compound	functional	remark	length of the first reactant's manganese–carbon bond undergoing reaction [Å]	Mayer bond order of the first reactant's reacting manganese–carbon bond	q(Mn) (Hirshfeld, reactant 1) [e]
gas-phase ligand exchange MnCp2 + AlCl3 → MnCpCl + AlCpCl2	ωB97X-D3(BJ)	a ground state's spin is unsure	2.39	1.41	0.37